Computed values

1. freestanding (101)-oriented tetragonal ZrO$_{2}$ (P42/nmc) thin film with a thickness of 6 cation layers, indexed on a 3.6 × 3.6 × 5.2 Å cell, bare, doped with 1 Al for Zr and 1 F for O per 45 Å² cell, dopants in the second cation layer: r2SCAN on r2SCAN+rVV10 geometries (remark: not checked against measurements) solution energy (taking up corundum and HF and giving off monoclinic ZrO2 and H2O) -0.133 eV per Al, change on doping in the vacuum-level step (face near the dopants minus far face) -0.03 eV